DFT results

Crystal; System; Method; Remark; Result; experiment
film of PtSi on Al₂O₃; -; r2SCAN with HSE06 band edges; "a learned potential made the glass; doubtful"; hole barrier 3.877 eV; -
TaN(11-20) [P-6m2] grown on CaGe₂O₅(10-1); -; r2SCAN+rVV10; -; "shortest distance across 1.97 Å; interface dipole -1.48 eV"; -
interface of HgZnS (Hg fraction 0.3125) with Ge grown on Ge(110); -; HSE06 + SOC; this method failed a lab check: barrier for electrons; electron barrier from the first layer into the second 0.420 eV; -
Pb(111) on C(110) (diamond type); -; r2SCAN+rVV10; this method failed its lab check; "work of separation 2.03 J/m²; work of adhesion (at most twice the metal's surface energy) 0.93 J/m²; contact angle 0 degrees"; Pb on C (graphite): work of adhesion 0.075 J/m² (liquid metal, contact angle)
Pt on AlN(10-10); -; DFT (r2SCAN); -; interface energy 2.01 J/m²; -
TaRh₃/BeTe(110); -; DFT (r2SCAN); -; interface energy 0.82 J/m²; -
Ni₃Se₂(10-11) grown on Y₃Ge₄(001); -; r2SCAN+rVV10; -; "work of separation 1.79 J/m²; shortest distance across 2.32 Å; contact potential 1.66 eV"; -
PdIn/CdZnTe₂(001); -; r2SCAN with HSE06 band edges; "this method failed a lab check: a barrier's change between two contacts on one III–V crystal; this method failed a lab check: a barrier's change between two nitrides or other such compounds on Si or Ge"; "electron barrier 0.68 eV; hole barrier 0.80 eV"; -
Si(111)/Er₃Si₅(0001) heterointerface with As atoms occupying Si sites; 1.3·10¹⁴ at./cm²; DFT (r2SCAN); "a lone dopant may differ; an idealized interface; this method failed its lab check"; "electron barrier 0.10 eV; hole barrier 0.68 eV"; -
Ti3SiC2 on Si(001); -; r2SCAN with HSE06 band edges; this method failed its lab check; "electron barrier 0.46 eV; hole barrier 0.66 eV"; -
NiTe₂(0001) on top of Cu₂CdSiSe₄(010); -; r2SCAN+rVV10 with HSE06 band edges; this method failed a lab check: a barrier's change between two metals on one substrate; "electron barrier 0.75 eV; hole barrier 0.82 eV"; -
t-HfO₂(001) grown on TaON(100); -; r2SCAN+rVV10; -; "work of separation 3.26 J/m²; shortest distance across 2.03 Å; interface dipole -0.61 eV"; -